## alpha-quartz silicon dioxide, oxygen-site fluorine next to silicon-site zirconium, in its lowest form at each charge
r2SCAN results
remark: not checked against measurements
charge-state transition level (+/-) referenced to the VBM: 4.42 eV
dε(+1/-1)/dP, referenced to the VBM: 64 meV/GPa
pressure dependence of the (+1/-1) level depth below EC, d(EC − ET)/dP: 29 meV/GPa

## Pt2Al3 (space group P-3m1), oxygen interstitial next to an aluminum vacancy, vacancy on the 2d Al site
PBEsol + defect scattering theory results
remark: not checked against measurements; only metastable, as the same atoms are lower as a pair
direction-averaged residual resistivity per atomic percent in the dilute limit: 30.6 μΩ cm per at.%

## Ga(OH)2(H2O)-PH2 + H2O2 reaction in water (Ga–P bond oxidation, cluster model of GaP), 6 further explicit waters, etchant at 1 mol/L, multistep oxidation
r2SCAN-D4/SMD//B3LYP-D4 results
remark: this method missed its lab check; includes the metal's uptake of water; the metal may hold too few waters
Gibbs free energy of the reactant complex relative to the separated reactants at 25 °C: -16.9 kJ/mol
Gibbs free energy of the first transition state (Ga-O bond formation) relative to the separated reactants at 25 °C: 30.3 kJ/mol
relative Gibbs energy of intermediate 1 (bond intact, new group other than H2O on the metal center, 25 °C, separated reactants = 0): -20.0 kJ/mol
relative free energy of the second transition structure (H transfer) at 25 °C, with the sum of the isolated reactants set to zero: 37.9 kJ/mol
Gibbs free energy of the second intermediate (bond intact, new non-water ligand on the metal) relative to the separated reactants at 25 °C: -4.6 kJ/mol
Gibbs free energy of TS3 relative to separated reactants, P-O formation with Ga-P and O-O cleavage and H transfer, at 25 °C: 25.6 kJ/mol

## AlN (aluminum nitride), aluminum-site germanium next to aluminum-site titanium, charge +1, spin 1/2, about Cs symmetry, nucleus: N with 3 Al at 1.87 to 1.90 Å and 1 Ti at 1.95 Å, 1.95 Å from the atom with the most spin, mean of 2 alike
DD-PBE0 on HSE06 geometries results
isotropic ¹⁴N hfcc: -2.69 MHz
¹⁴N dipolar HFCC A_dip (A∥ = A_iso + 2A_dip): 0.44 MHz
¹⁴N nuclear quadrupole coupling constant: -0.89 MHz
site spin magnetisation (Voronoi-cell integration): 0.001 electrons